Computed values

r²SCAN+rVV10 gives the reaction Mo(CO)6 → Mo(CO)5* + CO* at a full inhibitor layer of CF3COOH (bound by CF3COOH → C2OF3* + O* + ½ H2; 3.9 per nm²) on pristine Mo(110) (1.54 nm² cell) (remark: not checked against measurements) a reaction energy to the adsorbed products, relative to the separated reactants of 0.00 eV.
HSE06-D3(BJ)//r²SCAN+rVV10 gives the reaction O-H* + Hf(MeCp)2Me(OMe) → O-Hf(MeCp)2(OMe)* + CH4 (Hf(MeCp)2Me(OMe) = methoxo(methyl)bis(methylcyclopentadienyl)hafnium) at a full inhibitor layer of butylphosphonic acid (bound by BuPO3H2 + OH* → PC4H10O3* + H2O; 3.3 per nm²), less one molecule per cell, on amorphous HfO2 with 6.7 OH per nm² (1.19 nm² cell) (remark: not checked against measurements; a product has no bond to the surface, and might desorb; a surface atom is drawn up, over an unknown barrier; one patch of a glass that a learned potential made; the separated products may be too high) an overall reaction energy, separated reactants to separated products of -1.99 eV.
RPBE//r²SCAN+rVV10 predicts that the reaction SiMe3(NHSiMe3) → hmds* + H* (by N-H scission; SiMe3(NHSiMe3) = hexamethyldisilazane) on pristine W(110) (1.13 nm² cell) (remark: not checked against measurements) has an E(adsorbed products) − E(separated reactants), with the surface annealed of 0.81 eV.
HSE06-D3(BJ)//r²SCAN+rVV10 predicts that the reaction OH* + aniline → NHPh* + H2O on amorphous SiO2 surface bearing 4.1 OH groups per nm² (1.45 nm² cell) (remark: not checked against measurements; one patch of a glass that a learned potential made; the slab has a lower form) has an overall reaction energy, separated reactants to separated products of 0.40 eV.
HSE06-D3(BJ)//r²SCAN+rVV10 gives the reaction MoCl5 → MoCl4* + Cl* at a full inhibitor layer of bis(dimethylamino)dimethylsilane (bound by SiMe2(NMe2)2 + H* → SiC4H12N* + C2H7N; 2.0 per nm²) on amorphous TiO2 surface bearing 4.1 OH groups per nm² (1.46 nm² cell) (remark: not checked against measurements; in the adsorbed product the ligand only bridges to the surface; its electronic state is in doubt; one patch of a glass that a learned potential made) a reaction energy to the adsorbed products, relative to the separated reactants of -0.79 eV.
rev-vdW-DF2//r²SCAN+rVV10 predicts that the reaction N-H* + Ru(EtCp)2 → N-Ru(EtCp)* + EtCpH (Ru(EtCp)2 = bis(ethylcyclopentadienyl)ruthenium) at a full inhibitor layer of acetic acid (bound by AcOH + NH2* → C2H3O2* + NH3; 4.3 per nm²), less one molecule per cell, on non-crystalline Si3N4 with 4.3 surface NH2 and 4.3 surface NH per square nanometer (1.16 nm² cell) (remark: not checked against measurements; its edge-sharing tetrahedra may be unusually reactive; one patch of a glass that a learned potential made; the slab has a lower form) has a reaction energy to the adsorbed products, relative to the separated reactants of 1.39 eV.
rev-vdW-DF2 predicts that the reaction Ru(acac)2(CO)2* + H* → Ru(acac)(CO)2* + Hacac* on Ru/Si-terminated CsCl-type RuSi(110) (Hacac: acetylacetone (enol), acac: acetylacetonate) (remark: this method puts whole depositions too far uphill) has a reaction energy at infinite separation of the adsorbed species of -1.56 eV.
rev-vdW-DF2 predicts that the H-transfer step from adsorbed HCOO to the Ru(0001) surface, HCOO* → CO2* + H* (remark: not checked against measurements) has a reaction energy at infinite separation of the adsorbed species of 0.19 eV.
optB88-vdW//rev-vdW-DF2 gives the reaction CN* → C* + N* on Si-terminated CoSi2(111) (remark: not checked against measurements; the surface itself rearranges) a reaction energy at infinite separation of the adsorbed species of 1.55 eV.
optB88-vdW//rev-vdW-DF2 predicts that the reaction NH3* + Cl* → NH2* + HCl* on Rh(111) precovered with 6.0 Cl per nm² (1.01 nm² cell) (remark: not checked against measurements) has a reaction energy at infinite separation of the adsorbed species of 1.41 eV.
ωB97M-V//r²SCAN+rVV10 gives the reaction NH2* → NH* + H* (decomposition of an adsorbed fragment; the group's H moves to a surface N atom that is three or more bonds from its site, and its N atom bonds to a surface Ga atom that is two bonds from its site) at two bonded surface atoms (Ga-NH2 and N-H) on otherwise clean GaN(10-10) (1.32 nm² cell) (remark: not checked against measurements) an E_rxn of 0.36 eV.
optB88-vdW//rev-vdW-DF2 gives Ti(N(CH3)2)Cl2* → TiCl2* + N(CH3)2* on the N/Ti-terminated TiN(100) surface (remark: this method puts whole depositions too far uphill) a reaction energy at infinite separation of the adsorbed species of 0.94 eV.